Crystal & Space group & Method & Net magnetic moment [μB per atom] \\
\hline
monoclinic SrLaTiMoO$_{6}$ & Pc & r²SCAN & 0.00 \\
ThFeNi4 & F-43m & r²SCAN & 0.69 \\